Calculated properties

BeO [P42/mnm], +3% uniaxial strain along [100]
functional: DFT (PBEsol)
static dielectric constant κ: 7.1
measured: unstrained BeO (P63mc): static permittivity 6.7 (at 10 GHz)

orthorhombic In2B3P5 [Imm2]
functional: DFT (PBEsol)
cell volume per atom: 15.7 Å3/atom